Computed values

When the reaction Rh(acac)(cod)* → Rh(acac)* + cod* on Rh(100) (acac: acetylacetonate, cod: 1,5-cyclooctadiene) is calculated with rev-vdW-DF2 (remark: this method puts whole depositions too far uphill), the surface reaction energy ΔE, each adsorbate in its own cell is 0.01 eV. When the reaction Cu(P(CH3)3)(acac)* → Cu(P(CH3)3)* + acac* on Al/Cu-terminated η2-CuAl(001) (axes b < c < a) (acac: acetylacetonate) is calculated with rev-vdW-DF2 (remark: this method puts whole depositions too far uphill), the surface reaction energy ΔE, each adsorbate in its own cell is -0.61 eV. We ran r2SCAN+rVV10//rev-vdW-DF2 on CHCOH(a) → CCOH(a) + H(a) on RuAl(110)-Al/Ru (remark: not checked against measurements; the slab's lower magnetic state isn't used) and found that its surface reaction energy ΔE, each adsorbate in its own cell is 0.17 eV. We ran rev-vdW-DF2 on r2SCAN+rVV10 geometries on the reaction Sn-O + NH3 → Sn-NH2 + H-O of one molecule with one Sn-O bond in glassy ZnSnO₃ (at one 1.96 Å bond picked for a low transition state, with the attacked Sn bonded to 5 O, and the leaving O to 1 Sn and 2 Zn at angles of 110° and 112° to the bond) (remark: the same calculation in r2SCAN+rVV10 missed its lab check on reaction energies; a learned potential made the glass; other bonds change too; the search is unsure in glasses with a metal; the attacked bond doesn't fully break; includes a lasting rearrangement of the glass) and found that its energy of the product minus that of the free molecule plus the empty glass is 0.60 eV. When the reaction TiCpCl3* + Si* → TiCpCl2* + SiCl* on Si/Ti-terminated C54-TiSi2(131) (axes a < b < c) is calculated with optB88-vdW//rev-vdW-DF2 (remark: this method puts whole depositions too far uphill), the surface reaction energy ΔE, each adsorbate in its own cell is -0.46 eV. We ran r2SCAN+rVV10//rev-vdW-DF2 on H loss from cyclo[CH₂CH₂CH₂CH₂CH₂CH]* to the surface, giving cyclo[CH₂CH₂CH₂CH₂CHCH]* + H*, on Pt(111) (remark: not checked against measurements) and found that its surface reaction energy ΔE, each adsorbate in its own cell is -0.26 eV. When the reaction W-O + HCl → W-Cl + H-O of one molecule with one W-O bond in glassy WO₃ (at one 1.7 Å bond picked for a low transition state, with the attacked W bonded to 5 O, and the leaving O to 1 W) is calculated with rev-vdW-DF2 on r2SCAN+rVV10 geometries (remark: the same calculation in r2SCAN+rVV10 missed its lab check on reaction energies; a learned potential made the glass; other bonds change too; its cells are open ones, with large voids; the search is unsure in glasses with a metal; the attacked bond doesn't fully break), the energy of the product minus that of the free molecule plus the empty glass is -0.94 eV. We ran r2SCAN+rVV10//rev-vdW-DF2 on the decomposition of surface-bound NHNH to surface-bound NHN and hydrogen adatom on Ir(100) (remark: not checked against measurements) and found that its surface reaction energy ΔE, each adsorbate in its own cell is 0.09 eV. We ran HSE06-D3(BJ)//r2SCAN+rVV10 on the etch step (*Si)2(*SiF)SiF → the surface without it + SiF2(g) (SiF2 leaving, with its neighbour's F; doped with P; P in place of a subsurface Si, two bonds from the site) on (2×1)-reconstructed Si(100) surface with each dimer atom capped by a single F (1.18 nm² cell) (remark: not checked against measurements; a state is metallic, and so sensitive to the k-mesh; its electronic state is in doubt) and found that its reaction energy (to the separated products, at the best site found) is 4.24 eV. When the reaction HCl* → Cl* + H* on Si-terminated IrSi(011) (axes b < a < c) precovered with 8.9 Cl per nm² (1.57 nm² cell) is calculated with optB88-vdW//rev-vdW-DF2 (remark: not checked against measurements), the surface reaction energy ΔE, each adsorbate in its own cell is -0.62 eV. When the reaction HCN* → CH* + N* on Al-terminated Ni2Al3(10-11) is calculated with r2SCAN+rVV10//rev-vdW-DF2 (remark: not checked against measurements), the surface reaction energy ΔE, each adsorbate in its own cell is -2.31 eV. When the etch step H(g) → H (on the site's own Ge), with the surface's Ge-Si and Ge-Cl parted, and Si-Cl formed (the first reaction of H• near the Ge-Si back bond of (*Si)GeCl3; once the site has reacted with 2 Cl2) on 2×1-reconstructed Si₀.₅Ge₀.₅(100) surface, one Cl per dimer atom (at a site where one Ge atom starts bonded to Cl at 2.17, Cl at 2.17, Cl at 2.17, Si at 2.52 Å, 1.22 nm² cell) is calculated with rev-vdW-DF2//r2SCAN+rVV10 (remark: not checked against measurements; includes the strain of a crowded layer; its electronic state is in doubt; one random arrangement of the alloy; the path was followed in a higher electronic state), the energy of reaction, separated reactants to product is -1.82 eV. When the SiH₃N(CH₃)₂* → N(CH₃)₂* + SiH₃* reaction on Si-precovered (12.6 Si/nm²), Si-terminated RhSi(011) of MnP type with axes b < a < c (1.58 nm² cell) is calculated with rev-vdW-DF2 (remark: not checked against measurements; the search may have missed a lower arrangement of the layer), the surface reaction energy ΔE, each adsorbate in its own cell is -0.56 eV. When the etch step (*C)2CH2 → the surface without it + CH2(g) (CH2 leaving; once the site has reacted with 1 H2) on diamond(111), with one H on each top C atom (0.88 nm² cell) is calculated with HSE06-D3(BJ)//r2SCAN+rVV10 (remark: not checked against measurements; the path was followed in a higher electronic state), the ΔE to the adsorbed products, before desorption is 4.04 eV. We ran RPBE//rev-vdW-DF2 on the reaction Al(N(CH3)2)(acac)* → Al(N(CH3)2)* + acac* on Al-terminated NiAl(100) (acac: acetylacetonate) (remark: this method puts whole depositions too far uphill) and found that its surface reaction energy ΔE, each adsorbate in its own cell is 0.15 eV. When the ligand transfer F* + SiHCl3 → Cl* + SiHFCl2, which hands Cl to a top La atom (originally bonded to 9 F) on (0001) LaF₃ (1.33 nm² cell) is calculated with HSE06-D3(BJ)//r2SCAN+rVV10 (remark: not checked against measurements; other bonds change too), the ΔE (most strongly bound state found → separated products) is 0.78 eV.